First-principles data

At the DFT (r2SCAN) level, La₃Y₃PSb₅ (P1) shows a near-Fermi-level density of states (DOS, window half-width ≈ 0.4 eV) of 0.129 states/eV per atom and an energy of mixing ΔE_mix (reference states: La₆PSb₅ and Y₆PSb₅, both in space group C2/m) of 13.91 meV atom⁻¹. According to DFT (PBEsol), MgCN₂ (Pnma) has a volume of 10.5 Å³ per atom. At the rigid-ion Morse (force field) level, the (110) rock salt ZnO surface (6.0 Å slab) shows a surface formation energy of 1.92 J/m^2. According to r2SCAN+rVV10, Sr₄Mg₃Al (P4/mmm) has a near-Fermi-level density of states (DOS, window half-width ≈ 0.2 eV) of 0.746 states/eV per atom. According to DFT (PBEsol), the (110) surface of HfPdZn2 (F-43m) (6.7 Å film) has a surface formation energy of 1.66 J/m^2. According to DFT (r2SCAN), an indium-on-aluminum substitution (6-fold site) in Cu₂Al₃ (P3̄m1) (substituted fraction x = 1/18) has a near-Fermi-level density of states (DOS, window half-width ≈ 0.4 eV) of 0.231 states/eV per atom. At the DFT (r2SCAN) level, Ag substituting for Bi in tetragonal zircon BiVO4 (I41/amd) (1 in 8) shows a substitution energy of 5.63 eV. At the hybrid DFT (HSE06) level, the (100) surface of Ba2TeH2 (I4/mmm) (13.0 Å film) shows an ionization energy of 2.72 eV. According to DFT-LDA, the (110) surface of Ga7Al3 (C2/m) (15.3 Å film) has a near-Fermi-level density of states (DOS, window half-width ≈ 0.2 eV) of 0.400 states/eV per atom. At the hybrid DFT (HSE06) level, the (112̄0) Ga₃AlAs₃Sb surface (R3m) (10.2 Å slab) shows an electron affinity of 4.07 eV. According to r2SCAN+SOC, the (110) ordered HgS₀.₅Te₀.₅ surface (I4̄2d) (8.8 Å slab) has an ionization energy of 5.38 eV. According to vdW-DF-cx, the (100) In₄GaAsSb₄ surface (I4̄m2) (4.5 Å slab) (remark: doubtful: it includes the strain energy of another functional's geometry) has a surface formation energy of 0.48 J/m^2. At the PBEsol+DMFT level, Sc₃RhGa₃Si₂ (P6̄2m) shows a maximum PM-phase persistent d-shell moment of 0.041 μ_B, a largest instantaneous d-shell magnetic moment of 1.171 μ_B and a QP mass enhancement of 1.010. At the SevenNet-0 (machine-learned potential) level, CeCoSb₂ (P4/nmm) shows a formation energy of -0.66 eV per atom. According to hybrid DFT (HSE06), the (100) TiVAl₂ surface (I4/mmm) (9.6 Å slab) has a work function φ of 4.18 eV. At the r2SCAN+D3(BJ) level, an ultrathin sheet of CuS₂C₂O₆F₆ (P1̄) (thickness 1 layer) (remark: doubtful) shows an average electron effective mass of 3.60 m_0.